Calculations on MgCd3S3Se (Pmmm) (+0.75% biaxial strain in the (100) plane) with DFT-r2SCAN yield a computed band gap Eg of 0.34 eV. Calculations on Ge2 Np1 Rh2 (I4/mmm) (+1.5% uniaxial strain along [001]) with DFT-r2SCAN yield a net magnetization of 0.88 μB/atom.